nickel disilicide(021), fluorite structure, unreconstructed, terrace ending in a whole Si-Ni-Si layer, vicinal to (111), third lowest-energy edge termination in PBEsol at midway chemical potentials, whose least coordinated atom is Si with 4 neighbours, stoichiometric by DFT (PBEsol) (remark: not checked against measurements) => specific surface energy 1.70 J/m2
clean Si(100)-p(2×2) with buckled dimers, C atom (bonded to 3 H and N; one of 6 alike) of intact adsorbed SiH(NMe2)3, coverage 0.85 × 10¹⁴ cm⁻² by PBEsol ΔSCF on r2SCAN+rVV10 geometries (remark: its lab check passed, but had no case like this; at best metastable, as a reacted form is lower) => carbon 1s ionisation energy referred to the adsorbate-free surface's vacuum level after calibration against a single measured line 292.49 eV
added oxygen atom in amorphous W2N, in one cell, at the most stable site, with nearby atoms W 1.99, W 2.05, W 2.25, N 2.27 Å away, without zero-point energy by RPBE on rescaled r2SCAN geometries (remark: not checked against measurements; a cell of the glass isn't fully settled; a learned potential made the glass) => solution energy per atom at the most stable site relative to triplet O2 gas -2.07 eV
a-SiO2 (4.1 OH/nm²), etch step (*O)3SiF + PF5(g) → (*O)2SiF2 + *OPF4 (PF5 breaking the Si-O back bond), Si center, neighbors before reaction F (1.56 Å), O (1.61 Å), O (1.62 Å) and O (1.63 Å), scission of the 1.61 Å bond, 1.45 nm² cell by HSE06-D3(BJ)//r2SCAN+rVV10 (remark: not checked against measurements; one patch of a glass that a learned potential made; one site of one small amorphous model; the surface is metastable, as it has a lower form) => pre-reaction adsorption energy (negative = favorable) -0.69 eV, energy change on forming the product from the separated reactants -0.09 eV, energy of reaction from isolated reactants to product at the most favorable site sampled -1.79 eV